Computed values

Ga$_{2}$O$_{3}$ (amorphous), Ga atom (bonded to 4 O at 1.81 to 1.92 Å) (the lower in coupling of 2 such), defect-free, melt-quenched sample 8; HSE06 on r2SCAN geometries (remark: such values missed their lab check; a learned potential made the glass; the sign means little, as η is near 1); ⁷¹Ga quadrupolar coupling constant C_Q -18.6 MHz